Simulation summary

Q: What does harmonic transition-state theory on RPBE//rev-vdW-DF2 give for the reaction Pt(CH3)2(cod)* → Pt(cyclo[CH2CH2CHCHCH2CHCHCH])(CH3)2* + H* on Si-terminated PtSi(011) (axes b < a < c) (cod: 1,5-cyclooctadiene) (remark: it probably has a faster way to split)?
A: The log10(k1/s⁻¹), forward step, T = 200 °C is 0.7, the log10(k1/s⁻¹), forward step, T = 300 °C is 2.8, the log10(k1/s⁻¹), forward step, T = 400 °C is 4.4, the log10 of the backward rate constant in site⁻¹ s⁻¹ at 300 °C and unit coverages is -2.8 and the base-10 logarithm of the reactive sticking coefficient at 300 °C is -14.2.

Task: estimate the r2SCAN+rVV10 result for Si(OEt)4 adsorbed on amorphous Al2O3 with 7.2 OH per nm² (coverage 0.45 per nm², intact) (remark: one small patch, and a learned potential made the glass; the surface is metastable, as it has a lower form).
Answer: shortest bond from adsorbate O to surface Al 2.03 angstrom, shortest donor-H-to-acceptor distance in O-H···O hydrogen bonds from the surface 1.79 angstrom, maximum change in C–O bond length upon adsorption 0.057 angstrom and maximum change in Si–O bond length upon adsorption 0.048 angstrom

Task: estimate the r2SCAN+rVV10 result for the reaction O-H* + SiH3(NEt2) → O-SiH3* + HNEt2 (first ligand exchange) on a-SiO2 surface, OH coverage 4.1 nm⁻² (1.45 nm² slab cell) (remark: this method missed its lab check on barriers; one patch of a glass that a learned potential made).
Answer: forward barrier from an intermediate state 0.22 eV, ETS − E(separated reactants) -0.90 eV, backward barrier from the adsorbed products 0.34 eV and energetic span of the reaction path, desorption included (largest rise from any state to a later one) 0.56 eV

Task: estimate the CCSD(T)//ωB97X-D3(BJ) result for the formation of CrO2(SiH2Cl)Cl from CrO2Cl2 and SiH2 via gas-phase insertion (remark: the same calculation in ωB97M-V missed its lab check on transition metals' reaction enthalpies; a large T1 diagnostic; a species has a lower, rearranged form).
Answer: H(products) − H(reactants) at 298 K -282.7 kJ/mol

Task: estimate the r2SCAN+rVV10 result for a free-standing (011) slab of polar orthorhombic (Pca21) HfO2 with 8 cation layers (polar axis ∥ c, double-sided H2O adsorption at 4 per 37 Å² per face) (remark: not checked against measurements).
Answer: layer-averaged cation Bader charge (cation layer 1, numbered from the positive face of the polarisation) 2.66 e, layer-averaged cation Bader charge (cation layer 2, numbered from the positive face of the polarisation) 2.66 e, layer-averaged cation Bader charge (cation layer 3, numbered from the positive face of the polarisation) 2.66 e, layer-averaged cation Bader charge (cation layer 4, numbered from the positive face of the polarisation) 2.66 e, layer-averaged cation Bader charge (cation layer 5, numbered from the positive face of the polarisation) 2.66 e and layer-averaged cation Bader charge (cation layer 6, numbered from the positive face of the polarisation) 2.66 e

Task: estimate the r2SCAN+rVV10 result for one He atom in low-k organosilicate glass (SiCOH) with a 2:3 CH3:Si ratio (Si27C18O45H54 supercell) (most stable site in a single supercell, center 2.96 Å from the nearest unperturbed host atom, shortest guest–host distance d(He–O) = 2.98 Å, static) (remark: the glass is a bond-switching model).
Answer: largest harmonic wavenumber of the guest species with the host immobilized 110 cm^-1, 2nd highest harmonic frequency of the guest (host atoms fixed) 80 cm^-1 and 3rd highest harmonic frequency of the guest (host atoms fixed) 60 cm^-1

Task: estimate the rev-vdW-DF2 result for the reaction SiI2CH2CHCH2* → SiICH2CHCH2* + I* on Si-terminated CoSi2(111) (remark: this method missed its lab check).
Answer: activation energy from the adsorbed reactant 0.20 eV

Task: estimate the B2GP-PLYP-D3(BJ)//ωB97X-D3(BJ) result for the gas-phase dissociation TiCp2Me2 → TiCp2Me + CH3 (remark: not checked against measurements).
Answer: 0 K bond dissociation energy 1.97 eV

Task: estimate the B3LYP-D4/C-PCM result for the third intermediate in the aqueous cleavage of the Si-O bond of Si(OSiH3)F2-OSiH3 (a cluster model of SiO2) by H2PO4⁻ (3 further explicit waters, etchant at 1 mol/L, associative path; at this point: adduct).
Answer: Si–O(leaving group) distance 1.876 angstrom

Q: What does r²SCAN give for an O atom (bonded to 2 Ga and 1 Zn; 3.20 Å from the defect) at interstitial H (charge +1; as a hydroxyl; nearest metals Ga at 2.3 Å, Ga at 2.5 Å, Zn at 2.6 Å, In at 2.7 Å and Zn at 3.2 Å) in a-InGaZnO (In:Ga:Zn = 2:2:1) (remark: such values missed their lab check; a learned potential made the glass)?
A: The ¹⁷O NMR quadrupolar coupling parameter C_Q is 4.93 MHz and the electric-field-gradient (EFG) asymmetry η is 0.18.

Q: What does r²SCAN give for an O atom (bonded to 1 In and 2 Ga; to 2 In and 2 Ga without the defect; 2.85 Å from the defect) at interstitial H (charge -1; as H on metal; nearest metals Ga at 1.5 Å, In at 2.3 Å, In at 2.5 Å, In at 3.3 Å and Ga at 3.4 Å) in a-In-Ga-O (cation ratio In:Ga = 3:1) (remark: not checked against measurements; a learned potential made the glass; usually not the lowest form at this charge; includes a lasting rearrangement of the glass; without the cell's charged background, about 0.2 eV higher per unit of positive charge; with the core hole its sign may differ)?
A: The initial-state chemical shift of the O 1s binding energy from its mean in the defect-free film is 0.28 eV and the initial-state ΔBE(O 1s) vs. the same atom without the defect is -0.19 eV.

Q: What does optB88-vdW//rev-vdW-DF2 give for the reaction of adsorbed N,N'-dimethylacetamidinate with adsorbed N2H4 to give adsorbed N,N'-dimethylacetamidine and adsorbed NH2NH on Ir(111) (HMe-amd: N,N'-dimethylacetamidine, Me-amd: N,N'-dimethylacetamidinate) (remark: not checked against measurements)?
A: The ΔE_rxn (species adsorbed separately) is -0.09 eV.

Task: estimate the r2SCAN+rVV10 result for 5-atom nickel cluster on the (0001) surface of cobalt (before reaction with the surface) (remark: this method missed its lab check).
Answer: energy of the heaped or upright form less the flat-lying form 1.07 eV

Task: estimate the HSE06 on r2SCAN geometries result for a Zn atom (with a share of the trapped electrons; neighbours O at 1.93, 2.03 and 2.17 Å; nearest metal Zn at 2.41 Å; 2.7 Å from the defect) at interstitial H (charge -1; as a hydroxyl; nearest metals Zn at 2.3 Å, Zn at 2.4 Å, Zn at 2.5 Å, In at 2.5 Å and Zn at 2.7 Å) in a-InGaZnO (In:Ga:Zn = 2:1:3) (remark: such values missed their lab check; a learned potential made the glass; it may ionize in a larger cell; metals trap two of the electrons, and in HSE06 such forms are almost never as stable as charge +1; includes a lasting rearrangement of the glass).
Answer: ⁶⁷Zn quadrupolar coupling constant C_Q 25.3 MHz and electric-field-gradient (EFG) asymmetry η 0.44

Q: What does harmonic transition-state theory on optB88-vdW//rev-vdW-DF2 give for the reaction Rh(cyclo[CH2CHCHCHCHCH])(EtCp)* → Rh(EtCp)* + cyclo[CH2CHCHCHCHCH]* on Rh(211) (remark: the same calculation in rev-vdW-DF2 missed its lab check on barriers; a bond is so stretched that an adsorbate may be little more than its pieces)?
A: The log10(k1/s⁻¹), forward step, T = 200 °C is 10.2, the log10(k1/s⁻¹), forward step, T = 300 °C is 10.7 and the log10(k1/s⁻¹), forward step, T = 400 °C is 11.0.

Task: estimate the r2SCAN with a full core hole result for an O atom (neighbours In at 2.01 Å (which has 5 O), In at 2.08 Å (6 O), In at 2.16 Å (5 O); 2.69 Å from the defect) at an O vacancy (charge +2; the missing O was bonded to 2 In and 2 Zn; nearest metals Zn at 2.2 Å, In at 2.4 Å, In at 2.5 Å, Zn at 2.7 Å and Ga at 3.4 Å) in a-InGaZnO (In:Ga:Zn = 3:1:1) (remark: such values missed their lab check; a learned potential made the glass).
Answer: E_onset(with defect) − E_onset(without defect) for the same atom's O K-edge absorption -0.32 eV and shift in the center of gravity of the O K-edge absorption relative to the same atom without the defect 0.03 eV

Task: estimate the PBE0-D3(BJ)//ωB97X-D3(BJ) result for the gas-phase ion-pair formation e⁻ + IrCp(CO)2 → Ir(CO)2⁻ + Cp⁺ + e⁻ (remark: not checked against measurements).
Answer: thermodynamic threshold (T = 0 K) 10.33 eV

Task: estimate the RPBE result for Ti substituting for Al at the Σ3 (112)[1-10] symmetric tilt grain boundary in L1_2 Al3Sc (one solute per 1.64 nm² of boundary area) (remark: not checked against measurements; the cut leaves faces that lie above the crystal's plain ones).
Answer: effect of solute on work of separation, per solute atom, Rice-Wang (positive = cohesion-enhancing, negative = embrittling), ground-state solute site on either fracture surface 0.31 eV

Task: estimate the PBE0-D3(BJ)/SMD//B3LYP-D4 result for Ge–Si bond oxidation by aqueous H2O2/HF in the GeH2(SiH3)-SiH3 cluster model of SiGe (one-step oxidation by 1 molar preassociated etchant with 3 added explicit waters) (remark: this method missed its lab check).
Answer: ΔG of the reactant complex vs. separated reactants (25 °C) 30.3 kJ/mol, Gibbs energy of the transition state relative to the separated reactants (Ge-O forms, Si-O forms, Ge-Si breaks, O-O breaks and 4 H transfers, 25 °C) 110.1 kJ/mol and G(product complex) − G(separated reactants) at 25 °C -385.8 kJ/mol

Task: estimate the r2SCAN+rVV10 result for an individual Cl atom on the (110) surface of Mo.
Answer: nearest-neighbor Mo distance at the lowest-energy site 2.50 angstrom, zad − z_top(clean) at the lowest-energy site 1.93 angstrom, net Bader charge at the lowest-energy adsorption site -0.64 e and absolute Hirshfeld spin moment of the adatom at its most stable site 0.00 Bohr magnetons

Q: What does PBE0-D3(BJ) on r2SCAN+rVV10 geometries give for the reaction Si-C + HBr → Si-Br + H-C of one molecule with one Si-C bond in a-SiCN:H with 39 at.% H (modeled as Si36N22C28H54) (a single typical 1.89 Å bond between the attacked Si (bound to 3 N, 1 C) and the leaving C (bound to 2 H, 2 Si, angles to the bond 107°, 110°, 115°)) (remark: the same calculation in r2SCAN+rVV10 missed its lab check on reaction energies; the glass is a bond-switching model; the molecule splits at another bond first)?
A: The ΔE_rxn (vs. free molecule + empty glass, negative = favourable) is 0.55 eV.

Task: estimate the transition-state theory on rev-vdW-DF2//r2SCAN+rVV10 result for MoCl5 adsorbed on a full inhibitor layer of aniline (bound by aniline → C6H6N* + ½ H2; 2.0 per nm²) on clean W(110) (lateral cell area: 1.48 nm²) (remark: not checked against measurements; with estimated vibrations).
Answer: activation energy of non-dissociative desorption at 400 °C (Arrhenius) 3.25 eV, log10 of the first-order rate constant for molecular desorption in s⁻¹ at 250 °C -12.7, log10 of the first-order rate constant for molecular desorption in s⁻¹ at 400 °C -5.7 and log10 of the first-order rate constant for molecular desorption in s⁻¹ at 550 °C -1.3

Task: estimate the PBEsol on r2SCAN geometries result for an extra Al atom in hydrogenated amorphous silicon carbide (SiC:H) with 42% H (energetically preferred site of each cell, arithmetic mean over cells) (remark: not checked against measurements; the glass is a bond-switching model; charge or spin leaves the guest in some cells; a charge between them is left out, as it didn't stay on the guest; inside a band).
Answer: charge-state transition level (3+/1+) referenced to the VBM -0.49 eV

Task: estimate the r2SCAN+rVV10 result for an unsupported (100) thin film of brookite-phase TiO2 with 5 cation layers (indexed with a = 9.2 Å, b = 5.4 Å, c = 5.1 Å, no adsorbates) (remark: not checked against measurements; the k-mesh can miss a band edge).
Answer: electron affinity χ referenced to the bulk CBM on the side with the higher vacuum level 5.47 eV and EA (bulk band edge, lower-vacuum-level surface) 5.31 eV

Q: What does r²SCAN give for Sc,F-codoped t-HfO2 (P42/nmc) with 12.5% Sc on the cation sublattice and 6.25% F on the anion sublattice (σ = 0, single SQS configuration, Hf28Sc4O60F4) (remark: not checked against measurements; the tetragonal cell is distorted, and is tetragonal only on average)?
A: The mean optical dielectric constant is 4.55.

Task: estimate the DD-PBE0 result for F at an interstitial site in a-Ga2O3 (fluoride site at q = -1, F–Ga bond lengths 1.92 and 2.12 Å, Fermi level at the CBM, referenced to ½F2) (remark: a learned potential made the glass; not checked against measurements; one site in one model).
Answer: formation energy of the defect in the -1 charge state -4.32 eV

Q: What does HSE06 give for Ru2CaP2 (I4/mmm) (after r2SCAN structural relaxation)?
A: The average carrier speed at the Fermi level is 7.93 ×10⁵ m/s.

Q: What does r²SCAN give for an O atom (bonded to 1 In and 3 Zn; 3.02 Å from the defect) at interstitial H (charge -1; as H on metal; nearest metals Zn at 1.6 Å, In at 2.0 Å, Zn at 2.8 Å, Zn at 3.5 Å and Zn at 3.6 Å) in amorphous In-Ga-Zn oxide (In:Ga:Zn = 2:1:2) (remark: not checked against measurements; a learned potential made the glass; usually not the lowest form at this charge; without the cell's charged background, about 0.2 eV higher per unit of positive charge; with the core hole its sign may differ)?
A: The initial-state chemical shift of the O 1s binding energy from its mean in the defect-free film is -0.20 eV and the initial-state ΔBE(O 1s) vs. the same atom without the defect is 0.09 eV.

Q: What does r2SCAN-D4/SMD//B3LYP-D4 give for the aqueous cleavage of the Sn-O bond of Sn(OH)3-OSn(OH)3 (a cluster model of SnO2) by H2O2 (keeping its O-O bond) (3 further explicit waters, etchant at 1 mol/L, a path on which the metal first binds the new group) (remark: this method missed its lab check; includes the metal's uptake of water; the metal may hold too few waters; forms with a further bridge, which can be much lower, were left out)?
A: The ΔG of the reactant complex vs. separated reactants (25 °C) is -88.7 kJ/mol, the ΔG‡(TS1) vs. separated reactants (Sn–O formation, 25 °C) is -48.7 kJ/mol, the relative free energy ΔG of IM1 at 25 °C (bond still intact, new ligand other than water at the metal centre, separated reactants taken as zero) is -92.6 kJ/mol, the Gibbs free energy of the second transition state (H transfer) relative to the separated reactants at 25 °C is -70.7 kJ/mol, the Gibbs free energy change at 25 °C from the separated reactants to the second intermediate, with the bond intact and a new non-water ligand on the metal center is -82.9 kJ/mol and the free energy of the third transition state (Sn-O bond breaking) with respect to the isolated reactants at 25 °C is -43.7 kJ/mol.

Task: estimate the r2SCAN ΔSCF on r2SCAN+rVV10 geometries result for an N atom (bonded to 2 C, and to Si of the surface) of intact adsorbed pyridine on β-Si3N4 (0001) surface without adsorbates (θ = 0.67 nm⁻²) (remark: not checked against measurements; the surface is metastable, as it has a lower form).
Answer: core-level N 1s binding-energy shift (relative to N bonded to 2 C in gaseous pyridine) -0.91 eV, initial-state part of the N 1s shift (relative to N bonded to 2 C in gaseous pyridine) 0.68 eV and final-state (screening) part of the N 1s shift (relative to N bonded to 2 C in gaseous pyridine) -1.59 eV

Q: What does r2SCAN-D4//ωB97X-D3(BJ) give for the reaction BCl2(NH2)(g) + e⁻ → BCl(NH2)⁺(g) + Cl⁻(g) + e⁻ (remark: not checked against measurements)?
A: The thermodynamic threshold (T = 0 K) is 8.44 eV.

Task: estimate the PBEsol result for a 6-atom Mn cluster on monolayer WSe2 (unreacted with the surface) (remark: the same calculation in r2SCAN+rVV10 missed its lab check; the flat form isn't level).
Answer: energy of the heaped or upright form less the flat-lying form -0.85 eV